EAM (force field) gives Ti6W3Co2Ni in Cmmm a transverse speed of sound in a polycrystal of 2.663 km/s and an elastic Debye temperature of 355.5 K.

MACE-MPA-0 (machine-learned potential) gives orthorhombic Ti3Ru3Ir2PtSn3 in Imm2 a transverse speed of sound in a polycrystal of 2.670 km/s and an elastic Debye temperature of 355.3 K.

PET-OMAD-S (machine-learned potential) predicts that tetragonal Cs4Zn3CdAs4 in I-42m has a transverse speed of sound in a polycrystal of 1.755 km/s and an elastic Debye temperature of 189.1 K.

DFT (r2SCAN) gives tetragonal Hf2SiGe in P4/mmm a transverse speed of sound in a polycrystal of 2.301 km/s and an elastic Debye temperature of 285.4 K.

DFT (PBEsol) gives cubic Rb6TeSF2 in Fm-3m a transverse speed of sound in a polycrystal of 1.847 km/s and an elastic Debye temperature of 194.2 K.

PET-OMat-S (machine-learned potential) predicts that tetragonal Sc8MnFeAl6 in I4/mmm has a transverse speed of sound in a polycrystal of 3.541 km/s and an elastic Debye temperature of 444.4 K.

MACE-MPA-0 (machine-learned potential) gives V12IrRh3 in Fm-3 a transverse speed of sound in a polycrystal of 3.148 km/s and an elastic Debye temperature of 441.6 K.

MACE-MPA-0+D3(BJ) (machine-learned potential) predicts that Be2GeSiAsP3 in P1 has a transverse speed of sound in a polycrystal of 3.842 km/s and an elastic Debye temperature of 493.8 K.

SevenNet-l3i5 (machine-learned potential) gives monoclinic Y3GaCu4O8 in C2/m a transverse speed of sound in a polycrystal of 2.554 km/s and an elastic Debye temperature of 350.7 K.

PET-MAD-S 1.6 (machine-learned potential) gives orthorhombic Sc8SnGe3N2 in Amm2 a transverse speed of sound in a polycrystal of 3.649 km/s and an elastic Debye temperature of 453.6 K.

MACE-MPA-0 (machine-learned potential) gives orthorhombic K8Na4P2BiSb in Imm2 a transverse speed of sound in a polycrystal of 1.917 km/s and an elastic Debye temperature of 193.9 K.

PET-MAD-S 1.6 (machine-learned potential) predicts that orthorhombic Rb2Ag2CdHgSe4 in C222 has a transverse speed of sound in a polycrystal of 1.305 km/s and an elastic Debye temperature of 143.7 K.

DFT (r2SCAN) gives monoclinic HfZrSi4C6 in Cm a transverse speed of sound in a polycrystal of 3.835 km/s and an elastic Debye temperature of 557.7 K.

DFT (PBEsol) gives monoclinic HfTiZr2O2 in Pm a transverse speed of sound in a polycrystal of 3.370 km/s and an elastic Debye temperature of 456.9 K.

MACE-MPA-0 (machine-learned potential) predicts that monoclinic Sc4CrCuC4 in Cm has a transverse speed of sound in a polycrystal of 3.991 km/s and an elastic Debye temperature of 555.5 K.

PET-MAD-S 1.6 (machine-learned potential) predicts that tetragonal Mg7ScRh2Ag6 in I4mm has a transverse speed of sound in a polycrystal of 2.426 km/s and an elastic Debye temperature of 311.8 K.

MACE-MPA-0 (machine-learned potential) gives triclinic Cu8Zn2GaGe in P-1 a transverse speed of sound in a polycrystal of 2.012 km/s and an elastic Debye temperature of 287.9 K.

DFT (PBEsol) predicts that rhombohedral Ru2Co5 in R-3m has a transverse speed of sound in a polycrystal of 3.532 km/s and an elastic Debye temperature of 520.0 K.

PET-OMat-S (machine-learned potential) gives Ce4Pd8CuPtGa6 in I-42m a transverse speed of sound in a polycrystal of 1.448 km/s and an elastic Debye temperature of 182.9 K.

DFT (r2SCAN) predicts that orthorhombic CoPdZrSi2 in F222 has a transverse speed of sound in a polycrystal of 3.555 km/s and an elastic Debye temperature of 484.1 K.

MACE-MPA-0 (machine-learned potential) predicts that trigonal CaMgRu2O6 in P312 (remark: not the ground state) has a transverse speed of sound in a polycrystal of 2.914 km/s and an elastic Debye temperature of 419.3 K.

When Bi2O2Se (I4/mmm) is measured, the transverse speed of sound is 1637 m/s. DFT (PBEsol) gives monoclinic Bi2O2Se in C2/c a transverse speed of sound in a polycrystal of 1.433 km/s and an elastic Debye temperature of 179.1 K.

PET-OMAD-S (machine-learned potential) gives monoclinic Pb3ZnSTe2Se in Pm a transverse speed of sound in a polycrystal of 1.322 km/s and an elastic Debye temperature of 142.0 K.

PET-OMat-S (machine-learned potential) gives monoclinic PtCo2NiGe4 in Pm a transverse speed of sound in a polycrystal of 2.444 km/s and an elastic Debye temperature of 336.1 K.